{"formula": "vacuum-separated ZrO₂ (011) slab containing 8 cation planes and constructed from the non-centrosymmetric orthorhombic structure (space group Pca2_1)", "case": "polar axis [001], adsorbates: F⁻ (positive face) and H⁺ (negative face), 1 each per 38 Å²", "xc": "PBEsol on r2SCAN+rVV10 geometries", "remark": "not checked against measurements; rough, as the bare film leaves this phase", "formation energy per pair of surface charges from the clean film and HF (negative when energetically favoured) [eV]": -1.225}